{"formula": "rhombohedral ordered Ge0.5Sn0.5S0.5Te0.5", "sg": "R3m", "case": "(11-20) face, 6.3 Å film", "xc": "HSE06@PBE", "electron affinity χ [eV]": 4.03}
{"formula": "cubic Rh4MnMgO8", "sg": "F-43m", "xc": "optB88-vdW", "magnetic moment [Bohr magnetons per atom]": 0.36}
{"formula": "Pd", "xc": "GGA-PBE", "lattice parameter along the a axis [Å]": 3.941, "measured": "a = 3.88 Å"}
{"formula": "cubic WNb3", "sg": "Fm-3m", "case": "(110) face, 6.9 Å film", "xc": "GGA-PBE", "work function Φ [eV]": 4.61}
{"formula": "O3-type CoNaO2", "case": "neutral O vacancy (V(O)), 28-atom cell, from the pure elements", "xc": "r²SCAN", "remark": "doubtful: it includes the strain energy of another functional's geometry", "formation energy E_f [eV]": 4.39}
{"formula": "HfGe2", "case": "(001) thin film, about 9 Å thick, with Lu for the outermost Hf", "xc": "GGA-PBE", "work function Φ [eV]": 3.55}
{"formula": "orthorhombic BiAlNiPd", "sg": "Pmn2_1", "xc": "PET-OMat-S (machine-learned potential)", "remark": "without LO-TO splitting", "highest-frequency Γ mode without LO–TO splitting [1/cm]": 278}
{"formula": "half-Heusler ZnNiSb", "case": "(110) face, 10.3 Å film", "xc": "GGA-PBE", "remark": "doubtful", "density of states within about 0.2 eV of the Fermi energy [states/eV per atom]": 0.407}
{"formula": "trigonal ordered Mg0.5Zn0.5Se", "sg": "P3m1", "xc": "GGA-PBEsol", "ΔHf [eV/atom]": -0.92}
{"formula": "HfTiN2", "sg": "C2/m", "xc": "GGA-PBE", "density of states within about 0.4 eV of the Fermi energy [states/eV per atom]": 0.384}
{"formula": "Ge5Si3", "sg": "Cm", "xc": "HSE", "computed widest DOS gap near the Fermi level EF [eV]": 0.883, "computed E_gap (HOMO-LUMO) [eV]": 0.883}
{"formula": "wurtzite GaP", "sg": "P6_3mc", "case": "(11-20) face, 7.7 Å film", "xc": "rSCAN", "remark": "doubtful: it includes the strain energy of another functional's geometry", "surface energy per unit area [J/m²]": 0.79, "measured": "GaP (zinc-blende, F-43m): surface energy 1.9 J/m² ((110) face)"}
{"formula": "InGaAl2N4", "sg": "Cm", "xc": "GGA-PBEsol", "computed widest DOS gap near the Fermi level EF [eV]": 1.685, "computed E_gap (HOMO-LUMO) [eV]": 1.685}
{"formula": "tetragonal Sn2TlCs3Cl12", "sg": "P-4m2", "xc": "DFT-LDA", "remark": "doubtful: it includes the strain energy of another functional's geometry", "formation energy referenced to the Fm-3m phases of Tl2SnCl6 and Cs2SnCl6 [meV atom⁻¹]": 3.102}
{"formula": "rhombohedral Nb2TaN3", "sg": "R32", "case": "(10-10) face, 7.3 Å film", "xc": "GGA-PBEsol", "average nearest-neighbor distance [Å]": 2.129, "separation of the film's two opposite outermost atomic planes [Å]": 5.703, "min. internuclear distance [Å]": 2.033}
{"formula": "Ta2NbN3", "sg": "P-62c", "case": "V substituting for Ta (6-fold site), 25% V", "xc": "TPSS", "density of states within about 0.4 eV of the Fermi energy [states/eV per atom]": 0.159}